Calculated properties

Q: What does B3LYP give for KAl3(SO4)2(OH)6 in R-3m?
A: The calculated least direct gap is 8.29 eV.